Computed values

1. low-density non-crystalline InGaZnO₄ (mass density 4.75 g/cm³), O atom (bonded to 2 In and 1 Zn; 2.90 Å from the defect) at an O vacancy holding one H (charge +1; as H on metal; the missing O was bonded to 2 In, 1 Ga and 1 Zn; nearest metals Zn at 2.1 Å, Ga at 2.2 Å, In at 2.6 Å, In at 2.7 Å and Ga at 3.3 Å): HSE06 on r2SCAN geometries (remark: such values missed their lab check; a learned potential made the glass; the sign means little, as η is near 1) quadrupole coupling C_Q of ¹⁷O -5.49 MHz